DFT results

According to DFT (LDA), a tellurium dopant on a phosphorus site in zinc blende gallium phosphide in F4̄3m, No. 216 (1/27 substitution) (remark: doubtful: it includes the strain energy of another functional's geometry) has an energy of substitution of 1.52 eV.
At the DFT-PBE level, a gallium dopant on a zinc site (site 1 of 2) in 4H-zinc sulfide (1/16 substitution) (remark: doubtful: it includes the strain energy of another functional's geometry) shows an energy of substitution of 1.59 eV.
According to DFT (LDA), a bismuth dopant on a tin site in ordered Sn₀.₂Si₀.₈C in P3m1, No. 156 (1/4 substitution) (remark: doubtful) has an energy of substitution of 3.49 eV.
At the DFT-PBEsol level, a carbon dopant on a nitrogen site (site 5 of 8) in ordered Ge₀.₅Si₂.₅N₄ in Pm, No. 6 (1/16 substitution) shows an energy of substitution of 3.73 eV.
According to vdW-DF, a hafnium dopant on a niobium site in ordered Ta₀.₅Nb₀.₅C in P6̄m2, No. 187 (1/8 substitution) (remark: doubtful: it includes the strain energy of another functional's geometry) has an energy of substitution of -0.56 eV.
According to DFT-r2SCAN, a sulfur dopant on an antimony site (next to 4 Al) in GaAl₅P₄Sb₂ in P1, No. 1 (1/4 substitution) (remark: doubtful) has an energy of substitution of -0.92 eV.
According to PET-OMat-S+D3(BJ) (machine-learned potential), a molybdenum dopant on a tungsten site in 3R-tungsten disulfide in R3m, No. 160 (1/16 substitution) has an energy of substitution of -0.18 eV.
According to PET-OMat-S+D3(BJ) (machine-learned potential), a phosphorus dopant on a selenium site (next to 1 In and 2 Sb) in InSb₃Se₂Te₄ in P1, No. 1 (1/6 substitution) has an energy of substitution of 1.16 eV.
According to DFT-PBE, a cadmium dopant on an aluminum site (6-fold site) in Pt₂Al₃ in P3̄m1, No. 164 (1/18 substitution) has an energy of substitution of 1.64 eV.
According to DFT (LDA), an arsenic dopant on a selenium site in HgSe (mercury selenide) in R3m, No. 160 (biaxial ε_∥ = -1.2% on (111), doping level 1/16) has an energy of substitution of 0.96 eV.
At the rev-vdW-DF2 level, a titanium dopant on an antimony site (site 1 of 2) in GeSb₂S₄ in R3m, No. 160 (1/8 substitution) shows an energy of substitution of -2.48 eV.
According to PBE+D3(BJ), an iodine dopant on a sulfur site in MoTaS₂Se₂ in P6̄m2, No. 187 (1/8 substitution) has an energy of substitution of 0.50 eV.
At the DFT-PBE level, a nitrogen dopant on a carbon site in In₂CTe in R3m, No. 160 (1/7 substitution) shows an energy of substitution of -0.94 eV.
At the PBE+D3(BJ) level, As substituting for Te in Mo2S3Te in P3m1 (1 in 4) shows an energy of substitution of 0.41 eV.
At the DFT-r2SCAN level, a nitrogen dopant on a sulfur site in Cd₃S₂Se in P3̄m1, No. 164 (1/8 substitution) shows an energy of substitution of 4.11 eV.
According to PET-MAD-S 1.6 (machine-learned potential), Hf substituting for Ti in baddeleyite-type TiO2 in P21/c (1 in 8) has an energy of substitution of -1.33 eV.